alpha-CsCl (Pm-3m): theory against experiment

Grüneisen parameter at 300 K: lab: 2.04; 1.97 (expansion); 2.03 (CsCl type, 298 K); 2.06 (CsCl structure, high-temperature limit) | calculated: PBEsol 2.284; PBEsol, quasi-harmonic to first order 2.31; LDA 2.111; PET-OMAD-S (machine-learned potential) 2.299
Lattice constant a: lab: 4.11 Å (CsCl type, form stable below 445 C); 4.121 Å (CsCl type, 298 K, X-ray diffraction); 4.12 Å (CsCl structure, 293 K) | calculated: r²SCAN0 4.127 Å; vdW-DF-cx 4.08 Å; AM05 4.158 Å; optB88-vdW 4.104 Å; revPBE 4.346 Å; HSE06 4.175 Å; r²SCAN-L 4.118 Å; PBE0 4.169 Å; rVV10 4.097 Å; vdW-DF3-opt2 4.075 Å; LDA 3.97 Å; r2SCAN 4.14 Å; PBE 4.206 Å; PBEsol 4.068 Å
Shear modulus: lab: 10 GPa (cubic, 293 K, polycrystal average from single-crystal data); 10.1 GPa (298 K, Hill average of single-crystal elastic constants, ultrasonic) | calculated: optB88-vdW 11.9 GPa; HSE06 8.43 GPa; PBE 7.48 GPa; PBEsol 10.86 GPa; LDA 14.18 GPa; PBE0 8.62 GPa; revPBE 4.38 GPa; BLYP 5.27 GPa; AM05 7.86 GPa; r2SCAN 11 GPa; revTPSS 9.67 GPa; r²SCANh 10.9 GPa; r²SCAN0 11 GPa; vdW-DF2 9.85 GPa